First-principles data

r²SCAN gives the Al(Y)-V(O) complex in cubic yttria (most stable geometry for each charge state) (remark: not checked against measurements) a lowest principal value of the elastic dipole (positive if it expands the crystal) (charge +2, Fermi level at the valence band top) of -17.8 eV, a middle principal value of the elastic dipole (positive if it expands the crystal) (charge +2, Fermi level at the valence band top) of -8.4 eV and a highest principal value of the elastic dipole (positive if it expands the crystal) (charge +2, Fermi level at the valence band top) of -7.7 eV.

r²SCAN+rVV10 gives the band of the Mo-C stretch of C bonded to Mo and O (mixed with the skeletal bend at C bonded to Mo and O; 2 modes per cell) at the reacting site after the step Mo(CO)6 → Mo(CO)5* + CO* on adsorbate-free W(110) (A_cell = 1.1 nm²) (remark: not checked against measurements; the product may have lower forms) an infrared intensity (per cell, field normal to the surface) of 3.6 km/mol.

binary-encounter-Bethe (BEB) theory on G0W0 levels//ωB97X-D3(BJ) predicts that gaseous SiF2I2 (name: difluorodiiodosilane) (remark: not checked against measurements) has a total electron-impact ionization cross section at 12 eV of 0.855 Å², a total electron-impact ionization cross section at 15 eV of 3.05 Å², a total electron-impact ionization cross section at 20 eV of 6.34 Å², a total electron-impact ionization cross section at 30 eV of 10.9 Å², a total electron-impact ionization cross section at 50 eV of 14.0 Å² and a total electron-impact ionization cross section at 70 eV of 14.5 Å².

HSE predicts that N on As's site next to Sn on Ga's site in zinc-blende GaAs (space group F-43m) (charge 0, spin 1/2, about C3v symmetry, nucleus: Ga with 4 As at 2.45 to 2.47 Å, 5.95 Å from the atom with the most spin, mean of 3 alike) (remark: the isotropic part lacks core polarization) has a principal ⁶⁹Ga hyperfine value (smallest in size) of 30.4 MHz, a principal ⁶⁹Ga hyperfine value (middle in size) of 30.5 MHz and a principal ⁶⁹Ga hyperfine value (largest in size) of 33.5 MHz.